- Cu3AsS4 (I-42m): PBEsol lowest optical phonon at the zone centre (negative if imaginary) 77.29 cm⁻¹
- Ta-Pd-Rh-Al compound Ta2Pd3RhAl2 (I4mm, No. 107): SCAN+rVV10 volume 14.5 Å³ per atom
- Zr2CN (P3m1, No. 156): HSE06 volume 12.4 Å³ per atom
- Mg4SnGeO8 (F-43m, No. 216): HLE16 computed band gap 3.56 eV
- β-lutetium pyrosilicate, under 8 GPa: r2SCAN (remark: without LO-TO splitting) top optical phonon 1140 cm⁻¹
- Ba2ZnO2Br2 (C2/m): r2SCAN mean electronic relative permittivity 3.519, long-wavelength refractive index (mean over directions) 1.876
- SrAg2GeP (I4mm, No. 107): optB88-vdW volume 21.7 Å³ per atom
- beryllium magnesium cadmium selenide (Be2MgCdSe4) (I-4, No. 82): mBEEF hole mass (harmonic mean over directions) 0.435 m_e
- tantalum vanadium carbide (TaVC2) (Pmmn, No. 59): GAM density of states within about 0.2 eV of the Fermi level 0.476 states/eV per atom
- CoIr3Sb4Te4 (R3), -1.2% biaxial strain in the (0001) plane: PBEsol volume 21.0 Å³ per atom
- Ti-Pd-Ag compound Ti4PdAg (Cmmm, No. 65): HISS+SOC volume 16.4 Å³ per atom
- LiAlSe2 (lithium aluminum selenide) (P-3m1, No. 164): r2SCAN+D3(BJ) hole mass (harmonic mean over directions) 0.493 m_e
- KLiO2 (P63/mmc): CAM-B3LYP computed band gap 6.69 eV
- ordered GaP0.8Sb0.2 (Cm, No. 8): vdW-DF2 (remark: doubtful) mean electron mass 0.19 electron masses
- Ti-In compound TiIn (P4/mmm, No. 123): optB88-vdW resistivity times mean free path, ρλ (in the basal plane) 10.44 10⁻¹⁶ Ω m², resistivity times mean free path, ρλ (along c) 16.18 10⁻¹⁶ Ω m²
- β′-molybdenum trioxide, (001) in-plane biaxial strain of -2%: PBEsol longest distance from Mo to its first shell of neighbours 2.278 Å, strain normal to the (001) plane 0.446 %
- Ba-Na-Cd-In compound Ba6NaCd2In3 (Immm, No. 71), (010) in-plane biaxial strain of -1%: r2SCAN lattice constant a 5.982 Å, lattice constant b 8.690 Å, lattice constant c 17.98 Å, density 5.032 g/cm³, mean distance to the nearest neighbour 3.654 Å, shortest distance from Na to its first shell of neighbours 3.781 Å
- hafnium silicide (Hf3Si2) (P4/mbm, No. 127), (001) in-plane biaxial strain of -1%: revTPSS computed band gap 0.00 eV
- potassium barium sulfide (K2BaS2) (I4/mmm, No. 139): HSE06 computed band gap 3.02 eV
- indium zirconium fluoride (In2ZrF6) (C2/m, No. 12), +2% strain along [100], no Poisson relaxation: HSE06 computed band gap 3.55 eV
- Ba3Hf3Sb5P (Cm): LDA computed band gap 0.00 eV
- Ca-Sc-Ta-Ir compound CaScTaIr2 (I-4m2, No. 119): PBEsol volume 20.5 Å³ per atom
- ScSbO4 (P2_1/c, No. 14): r2SCAN lowest optical phonon at the zone centre (negative if imaginary) 122.3 cm⁻¹, mean lattice thermal conductivity at 300 K 21.47 W/(m K), mean lattice thermal conductivity at 300 K with a single isotope of each element 21.55 W/(m K)
- Mo2CuB2 (Immm): MACE-MPA-0 (machine-learned potential) (remark: without LO-TO splitting) top optical phonon 679 cm⁻¹
- BeZn2S2Se (I-4m2, No. 119): PBEsol elastic constant C13 63.12 GPa, elastic constant C33 115.4 GPa, elastic constant C44 48.85 GPa, Poisson's ratio (Hill average) 0.294, longitudinal speed of sound in a polycrystal 5.534 km/s, transverse speed of sound in a polycrystal 2.991 km/s
- InFeB2O6 (R-3, No. 148), +2% strain along [11-20], no Poisson relaxation: MACE-MPA-0 (machine-learned potential) (remark: not the ground state; without LO-TO splitting) top optical phonon 1114 cm⁻¹
- In2Ga2PSbAs2 (Pm): r2SCAN volume 26.3 Å³ per atom
- Ta-V-Ga compound TaVGa2 (Amm2, No. 38): r2SCAN+SOC energy of formation -0.17 eV per atom
- Al2B4As3PSb2 (Cm, No. 8): mBJ computed band gap 1.07 eV
- Bi2STeF2 (P3m1, No. 156): optPBE-vdW bulk modulus 37 GPa
- MnFe3 (Pm-3m): PET-OMAD-S (machine-learned potential) bulk modulus 289 GPa
- yttrium silver silicide (YAg2Si2) (I4/mmm, No. 139): r2SCAN+rVV10 computed band gap 0.00 eV